{"formula": "diamond cubic Si", "sg": "Fd-3m, no. 227", "case": "complex of interstitial O and interstitial H", "xc": "HSE06", "remark": "shallow levels aren't counted", "max. stable charge state [e]": 1, "lowest stable net charge [e]": -1}
{"formula": "monoclinic ZrO2", "sg": "P21/c, no. 14", "case": "complex of an O interstitial and Ge substituting for Zr", "xc": "HSE06", "remark": "shallow levels aren't counted", "max. stable charge state [e]": 2, "lowest stable net charge [e]": -4}
{"formula": "wurtzite GaN", "sg": "P63mc", "case": "Be on Ga's site next to interstitial F", "xc": "HSE06", "remark": "Be_Ga–F_i(+1) can rearrange into a lower defect; Be_Ga–F_i can rearrange into a lower defect; shallow levels aren't counted", "max. stable charge state [e]": 1}
{"formula": "β-SiC", "case": "complex of interstitial H and P substituting for Si", "xc": "HSE06", "remark": "shallow levels aren't counted", "max. stable charge state [e]": 2, "lowest stable net charge [e]": 0}
{"formula": "ferroelectric orthorhombic HfO2", "case": "complex of a missing Hf atom and Si substituting for Hf", "xc": "HSE06", "remark": "the host may rearrange around Si_Hf–v_Hf(0); shallow levels aren't counted", "max. stable charge state [e]": 0}
{"formula": "quartz (SiO2)", "sg": "P3221, no. 154", "case": "complex of interstitial Li and C substituting for O", "xc": "HSE06", "remark": "the host may rearrange around C_O–Li_i(+3); C_O–Li_i(+3) may not be converged; shallow levels aren't counted", "max. stable charge state [e]": 3}